First-principles data

crystal, case, theory, remark, result
"hydroxylated α-cristobalite SiO2(101) (single silanols, 4.9 OH/nm²)", "surface O atom (bonded to Si, and to W of the adsorbate; 0.3 Å below the adsorbate-free surface's top heavy atom) beside the adsorbed product of the step O-WCl4* + H2O → O-WCl3(OH)* + HCl (earlier: WCl5 binds at O-H and loses Cl as HCl), surface coverage 0.61 nm⁻²", PBEsol ΔSCF on r2SCAN+rVV10 geometries, "its lab check passed, but had no case like this; the product may have lower forms", "O 1s core ionization energy (relative to the vacuum level of the surface with no adsorbate, calibrated using one experimental peak) 537.67 eV; oxygen 1s core-electron binding energy shift (ΔCEBE) from the same level in the substrate -0.27 eV"
CH3CH2C(ads) on the mixed Mo–Si termination of tetragonal MoSi2(110), -, rev-vdW-DF2, -, "net QTAIM charge on the adsorbate -1.63 e; adsorbate-induced work function change, one adsorbate per 1.25 nm² -0.17 eV; upper end of the adsorbate's harmonic vibrational spectrum 3001 1/cm"